{"formula": "(11-20)-oriented Sn2GeSTe2 surface", "sg": "P3m1", "case": "slab thickness = 6.3 Å", "xc": "DFT-PBEsol", "conduction band minimum below the vacuum level [eV]": 4.18}
{"formula": "Na3YCl6 (sodium yttrium chloride)", "sg": "R-3", "case": "(11-20) slab, slab thickness = 3.5 Å", "xc": "DFT-PBEsol", "conduction band minimum below the vacuum level [eV]": 2.18}
{"formula": "PbSnBr6", "sg": "R3", "case": "two-dimensional structure, thickness of 2 layers", "xc": "DFT-r2SCAN", "remark": "doubtful", "conduction band minimum below the vacuum level [eV]": 5.36}
{"formula": "HgZnSeTe", "sg": "R3m", "case": "(11-20) surface, 6.6 Å film", "xc": "DFT-PBE", "conduction band minimum below the vacuum level [eV]": 4.16}
{"formula": "orthorhombic thallium iodide", "case": "two-dimensional structure, thickness of 2 layers", "xc": "DFT (LDA)", "conduction band minimum below the vacuum level [eV]": 2.94, "measured": "TlI (Cmcm): electron affinity 3 eV"}
{"formula": "Pb6S5Se", "sg": "P2/m", "case": "(110) surface, 11.1 Å film", "xc": "DFT-PBEsol", "conduction band minimum below the vacuum level [eV]": 4.12}
{"formula": "(010)-oriented GaAl2As2P surface", "sg": "Cm", "case": "slab thickness = 6.0 Å", "xc": "MS2", "conduction band minimum below the vacuum level [eV]": 5.00}
{"formula": "CsICl2", "sg": "R-3m", "case": "(11-20) surface, 6.0 Å film", "xc": "HSE06@PBE", "conduction band minimum below the vacuum level [eV]": 3.31}
{"formula": "W2S3Se", "sg": "Cm", "case": "two-dimensional structure, thickness of 2 layers", "xc": "PBE+D3(BJ)", "remark": "doubtful", "conduction band minimum below the vacuum level [eV]": 3.52}
{"formula": "(110)-oriented antifluorite sodium selenide surface", "case": "slab thickness = 19.4 Å", "xc": "rSCAN", "conduction band minimum below the vacuum level [eV]": 2.51}
{"formula": "(010)-oriented SnSiO4 surface", "sg": "Cmmm", "case": "slab thickness = 6.4 Å", "xc": "DFT-PBE", "conduction band minimum below the vacuum level [eV]": 5.73}
{"formula": "(11-20)-oriented ZnHgSSe surface", "sg": "P3m1", "case": "slab thickness = 8.3 Å", "xc": "DFT-HSE06", "conduction band minimum below the vacuum level [eV]": 4.23}